We ran r2SCAN on cubic antiperovskite Na₃OCl(100) surface (terminated by a half layer of NaCl, with Na₂O beneath, from the bulk band edges) and found that its electron affinity is 1.00 eV.
We ran r2SCAN+rVV10 on lead monosulfide(011) surface (Pnma) (S-terminated, with Pb beneath, from the bulk band edges) and found that its electron affinity is 3.50 eV. In experiments on PbS (Fm-3m), the electron affinity is 4.6 eV (300 K).
We ran HSE06 on the (001) surface of piemontite (Ca₂MnAl₂Si₃O₁₂(OH)) (terminated by H (out of O₂H), with O, O (out of CaO) and 2 Al beneath, from the bulk band edges) and found that its electron affinity is 3.62 eV.
When MgHf₂O₅(100) surface (Cmcm) (MgHf₂O₅-terminated, with MgHf₂O₅ beneath, from the bulk band edges) is calculated with r2SCAN, the electron affinity is 1.10 eV.